Calculated properties

According to TASK, Hf2 Pt1 S6 (space group P$\bar{3}$m1) has a hole mass (harmonic mean over directions) of 1.232 m_e. At the r2SCAN+D3(BJ)-ATM level, Cd1 O5 Si1 Sn1 (space group C2/c) (remark: doubtful) shows a hole mass (harmonic mean over directions) of 3.490 m_e.